{"compound": "Pt₂BP₇F₂₄", "space_group": "R3m, rhombohedral", "system": "(112̄3) slab", "method": "r²SCAN+rVV10", "surface energy γ [J/m2]": 0.1}
{"compound": "Na₂BaTh₂N₄", "space_group": "R3̄m, rhombohedral", "method": "HSE06", "calculated VBM–CBM gap [eV]": 1.6}
{"compound": "BaCaLuSi₂O₂N₂F₅", "space_group": "I4̄, tetragonal", "method": "HSE06", "calculated VBM–CBM gap [eV]": 2.5}
{"compound": "ErY16Ni15O55F", "space_group": "R3m", "method": "r²SCAN+U", "enthalpy of formation [eV/atom]": -2.3}
{"compound": "RhInSn", "space_group": "Fmmm, orthorhombic", "method": "r2SCAN", "enthalpy of formation [eV/atom]": -0.4}
{"compound": "FeAlCrO₄", "space_group": "P4₁22, tetragonal", "method": "r2SCAN", "net spin moment [μB per atom]": 0.0}
{"compound": "HgIn₃₁O₄₈", "space_group": "P1̄, triclinic", "method": "r2SCAN", "remark": "the magnetic order is undecided", "largest atomic magnetic moment [Bohr magnetons]": 0.22, "magnetization [T]": 0.01, "energy change from FM to the most stable non-FM ordering [meV per magnetic atom]": 0.0}
{"compound": "Sc₂InN", "space_group": "P6₃/mmc, hexagonal", "method": "r2SCAN", "net spin moment [μB per atom]": 0.0}
{"compound": "CsMgSiTe3", "space_group": "C2/m", "system": "(001) surface", "method": "HSE06, as a correction to r²SCAN+rVV10", "remark": "edges about 2.4 eV deeper on a face of like energy", "ionisation energy calculated with HSE06 [eV]": 2.07, "E_vac − E_CBM (HSE06, most stable face) [eV]": -0.52}
{"compound": "YBi₃(AsO₄)₄", "space_group": "P4̄, tetragonal", "method": "r²SCAN+rVV10", "net spin moment [μB per atom]": 0.0}
{"compound": "Sm2Te3O12", "space_group": "P-3m1", "method": "HSE06", "remark": "4f levels left out", "calculated min. direct gap [eV]": 4.25}
{"compound": "CaGa₂O₄", "space_group": "P2₁/m, monoclinic", "method": "r2SCAN", "E_b (hydrogenic donor) [meV]": 40.29, "effective donor Bohr radius a_D [Å]": 14.2, "static relative permittivity ε_r screening a point charge": 12.5}
{"compound": "NaCa3MgRu2Si2", "space_group": "P4/nmm", "method": "r²SCAN+rVV10", "net spin moment [μB per atom]": 0.0}
{"compound": "RuTe2", "space_group": "Pa-3", "method": "r²SCAN+rVV10", "shear modulus μ [GPa]": 88, "E [GPa]": 213}
{"compound": "Ni₆ZnSnN₂", "space_group": "P4/mmm, tetragonal", "method": "r2SCAN", "net spin moment [μB per atom]": 0.0}
{"compound": "HgBeO₂", "space_group": "I4̄m2, tetragonal", "method": "r²SCAN+rVV10", "net spin moment [μB per atom]": 0.0}